DFT results

1. M'-yttrium tantalate, Fe dopant on a Ta site (Fe(Ta)), 1/4 substitution: GAM (remark: doubtful: it includes the strain energy of another functional's geometry) substitutional energy 7.6 eV
2. Sr2NiCu (R3m), (11-20) surface, 6.2 Å film: BEEF-vdW (remark: doubtful: it includes the strain energy of another functional's geometry) E_surf 0.6 J/m²
3. CeNiSb2 (P4/nmm): hybrid DFT (HSE06) (remark: doubtful: it includes the strain energy of another functional's geometry) ΔEf -0.8 eV per atom
4. Nb5Al (Cmmm, no. 65), (010) slab, 20.4 Å thick film: r2SCAN+SOC calculated band gap 0.0 eV